Calculated properties

the reaction Ru(Me-amd)2(CO)2* → Ru(Me-amd)(CO)2* + Me-amd* on Ru(10-15) precovered with 11.8 H per nm², 1.69 nm² cell, Me-amd: N,N'-dimethylacetamidinate by rev-vdW-DF2 (remark: this method missed its lab check on clean surfaces' barriers; the barrier may be far too high, as the path may not begin at the reactant's lowest pose; the saddle has no imaginary mode on a rigid slab; it binds differently on the clean surface) -> transition-state energy relative to that on the clean surface, both referenced to the gas phase 1.89 eV
the reaction HCOOH* → CHOH* + O* on Rh(211) precovered with 1.7 acac per nm², 1.78 nm² cell, acac: acetylacetonate by r2SCAN+rVV10//rev-vdW-DF2 (remark: the same calculation in rev-vdW-DF2 missed its lab check on clean surfaces' barriers; the slab's lower magnetic state isn't used; the clean surface's cell may differ in width) -> transition-state energy relative to that on the clean surface, both referenced to the gas phase 0.12 eV